DFT results

NiCu2Ag (P2/m, #10) by GGA-PBEsol -> mixing energy relative to NiCu3 and NiAg3 in the R-3m structure 86.67 meV per atom, Poisson's ratio from the Hill-averaged bulk and shear moduli 0.338, polycrystalline longitudinal elastic wave velocity vl 5.000 km/s, aggregate shear-wave velocity VS 2.477 km/s, θD from elastic constants 357.0 K